[r2SCAN+rVV10] Ir(111)/w-Al0.86Sc0.14N(0001)/Ir(111) capacitor in short circuit, thickness 8 cation planes, zigzag-chain ordered alloy (minority cation), fcc Ir electrodes strained to the film's lattice, abrupt monodomain model, evaluated at the interface P points away from (remark: not checked against measurements): areal density of contacts between nitrogen in the film and iridium in the electrode = 11.5 per nm², shortest contact distance between film N and electrode Ir atoms = 2.09 angstrom, mean contact distance between the film's nitrogen and the electrode's iridium atoms = 2.15 angstrom, areal density of contacts between scandium in the film and iridium in the electrode = 6.6 per nm², shortest contact distance between film Sc and electrode Ir atoms = 2.64 angstrom, mean contact distance between the film's scandium and the electrode's iridium atoms = 3.31 angstrom